[rev-vdW-DF2] MoCl3 in C2/c (remark: not checked against measurements; open d shells are described poorly without a U): ΔH_f(298 K) from Mo(s) and Cl2(g, 1 bar), harmonic approximation = -1.047 eV per atom
[B3LYP-D4/C-PCM with 12 explicit outer waters] [ZnCl2(OH)(H2O)]⁻ anion in water, tetrahedral coordination, spin singlet: mean length of the Zn–Cl bonds = 2.314 angstrom, mean bond length ⟨Zn–OH⟩ = 1.942 angstrom, average Zn–O_w bond distance = 2.061 angstrom, number of solute–H···OH₂ hydrogen bonds to the outer waters = 3, number of solute–outer water hydrogen bonds with the solute as acceptor = 6